{"compound": "TaNbVN3", "space_group": "P3m1", "method": "LDA", "electronic density of states near the Fermi level (within about 0.2 eV) [states/eV per atom]": 0.131}